{"compound": "Zr2Pt2AlBi", "space_group": "I-42d", "method": "HSE06", "calculated minimum direct band gap [eV]": 1.29, "calculated band gap in the presence of spin-orbit coupling [eV]": 1.15, "calculated E_g^dir (with SOC) [eV]": 1.15}